DFT results

adsorbed N atom on the (0001) surface of Ru precovered with 1.3 CF3C(O)CHC(O)CF3 per nm², 1.59 nm² cell, hfac: hexafluoroacetylacetonate | RPBE//rev-vdW-DF2 (remark: the same calculation in rev-vdW-DF2 missed its lab check on clean surfaces; the clean surface's cell may differ in width) | change in adsorption energy from the clean surface (positive if weaker) -0.05 eV
SiH₃SiHSiH₃ on Si-terminated C54 TiSi₂(111) with preadsorbed CH₃ (10.3 nm⁻²), lateral cell area: 1.36 nm² | optB88-vdW//rev-vdW-DF2 (remark: the same calculation in rev-vdW-DF2 missed its lab check on clean surfaces; the surface itself rearranges; the layer has a lower arrangement that the search missed; may include a further rebuilding of the surface; it binds differently on the clean surface) | change in adsorption energy from the clean surface (positive if weaker) 1.58 eV
N₂ adsorbed on the Ir(111) surface with 1.9 preadsorbed Cp ligands per nm², lateral cell area: 1.61 nm² | rev-vdW-DF2 (remark: this method missed its lab check on clean surfaces; the layer has a lower arrangement that the search missed; the clean surface's cell may differ in width) | change in adsorption energy from the clean surface (positive if weaker) 0.01 eV
O adatom on Rh(211) with 1.7 MeCp per nm² preadsorbed, lateral cell area: 1.78 nm² | rev-vdW-DF2 (remark: this method missed its lab check on clean surfaces; the layer has a lower arrangement that the search missed; the clean surface's cell may differ in width) | change in adsorption energy from the clean surface (positive if weaker) -0.02 eV